{"compound": "double perovskite RuNiLa2O6", "method": "hybrid DFT (HSE06)", "calculated band-gap energy [eV]": 1.8}
{"compound": "Fe2PbSrO5", "space_group": "P4/nmm", "method": "DFT (r2SCAN)", "calculated band-gap energy [eV]": 1.5}
{"compound": "Cs3Bi2I6Cl3", "space_group": "P-3m1", "method": "DFT (r2SCAN)", "calculated band-gap energy [eV]": 2.4, "measured": "optical gap 2.07 eV"}
{"compound": "ferroelectric CsH2PO4", "method": "hybrid DFT (HSE06)", "calculated band-gap energy [eV]": 7.1}